First-principles data

NaAuPb (Imm2, #44)
functional: DFT (r2SCAN)
energy of formation: -0.30 eV per atom

DyBi$_{2}$O$_{4}$Br (P4/mmm, #123)
functional: DFT (r2SCAN)
density: 8.63 g/cm³
energy above competing phases: -72 meV/atom

TiMo2B4 (Immm)
functional: DFT (r2SCAN)
density: 7.06 g/cm³
energy above competing phases: 25 meV/atom
cohesive energy: 6.57 eV/atom
states at Fermi level: 0.36 per eV per atom

NiCr$_{2}$Se$_{2}$S$_{2}$ (C2/m, #12)
functional: DFT (r2SCAN)
density: 5.14 g/cm³
cohesive energy: 4.02 eV/atom

BaSrZr2O6 (Pmc21)
functional: DFT (r2SCAN)
static permittivity: 44.3

MgHgIn (Pmma, #51)
functional: DFT (r2SCAN)
energy of formation: -0.12 eV per atom

Tl$_{2}$CO$_{3}$ (C2/m, #12)
functional: hybrid DFT (HSE06)
volume: 20.9 Å³ per atom

AgI (Cmcm, #63)
functional: DFT (r2SCAN)
theoretical least direct gap: 1.42 eV
experimental value: AgI (wurtzite, P63mc): band gap 2.8 eV (300 K)

YOs4P12 (Im-3)
functional: DFT (r2SCAN)
volume: 15.5 Å³ per atom

Be$_{2}$PdS$_{3}$ (P$\bar{4}$m2, #115)
functional: hybrid DFT (HSE06)
theoretical band gap: 2.08 eV

K$_{2}$Pb$_{2}$O$_{3}$ (R$\bar{3}$m, #166)
functional: hybrid DFT (HSE06)
theoretical band gap: 2.37 eV

Sr$_{2}$MgMoN$_{4}$ (Pnma, #62)
functional: DFT (PBEsol)
volume: 14.9 Å³ per atom

CaMg$_{2}$TeO$_{6}$ (R3, #146)
functional: r2SCAN, for one domain at 0 K
size of the longitudinal piezoelectric coefficient d along c: 8.0 pC/N

RbZnP (P6$_{3}$/mmc, #194)
functional: r2SCAN+rVV10
theoretical Kane energy of the transition across the least direct gap: 3.20 eV

MoRe (Pm-3m)
functional: isotropic Eliashberg theory in PBEsol
superconducting temperature by isotropic Eliashberg theory: 18.5 K
experimental value: MoRe (D8b, P42/mnm): superconducting temperature 7.8 K

NiSb$_{2}$ (Pnnm, #58)
functional: DFT (r2SCAN)
share of sunlight that a flat surface absorbs: 39 %
plasmonic quality −ε1/ε2 at 633 nm: 0.00
reflectance at 633 nm: 62 %
transmittance of daylight through a film 10 nm thick: 12 %
contrast of the reflectance between polarisations at 633 nm: 4 points
mean ε2 of the transitions between bands from 800 to 2500 nm: 23.9

K$_{2}$MgCl$_{4}$ (I4/mmm, #139)
functional: DFT (r2SCAN)
electronic permittivity by r2SCAN: 2.44

Ca$_{2}$SbO$_{3}$(OH)$_{3}$ (Pmn2$_{1}$, #31)
functional: DFT (r2SCAN)
energy of formation: -2.05 eV per atom

GaWN$_{3}$ (Cc, #9)
functional: DFT (r2SCAN)
energy of formation: -0.32 eV per atom

SrPdH$_{3}$ (Pm$\bar{3}$m, #221)
functional: DFT (PBEsol)
phonon-limited resistivity at 300 K along the best direction: 4.93 μΩ cm
ratio of the highest to the lowest resistivity by direction: 1.00
phonon-limited resistivity at 77 K by Ziman's formula: 0.23 μΩ cm
rise of the phonon-limited resistivity with temperature at 300 K: 0.772 % per K
Drude lifetime of the electrons at 300 K: 31.9 fs
plasma energy in PBEsol: 5.58 eV

Ti$_{2}$CF$_{2}$ MXene
functional: r2SCAN+rVV10
volume: 11.1 Å³ per atom

La$_{3}$TaBi$_{2}$Sb$_{3}$ (P6$_{3}$/mcm, #193)
functional: r2SCAN+rVV10
density: 8.96 g/cm³
energy above competing phases: 57 meV/atom
cohesive energy: 4.80 eV/atom
states at Fermi level: 0.32 per eV per atom

Na5NbO5 (C2/c)
functional: DD-r2SCANH with spin-orbit coupling
theoretical band gap: 5.98 eV

YPt (Cmcm)
functional: DFT (PBEsol)
phonon-limited resistivity at 300 K along the best direction: 10.89 μΩ cm
ratio of the highest to the lowest resistivity by direction: 2.40
phonon-limited resistivity at 77 K by Ziman's formula: 2.90 μΩ cm
rise of the phonon-limited resistivity with temperature at 300 K: 0.35 % per K
Drude lifetime of the electrons at 300 K: 13.4 fs
plasma energy in PBEsol: 4.98 eV